{"compound": "triclinic CH7Ga3O", "space_group": "P-1, No. 2", "method": "LDA", "remark": "doubtful: it includes the strain energy of another functional's geometry", "formation energy [eV/atom]": 0.07}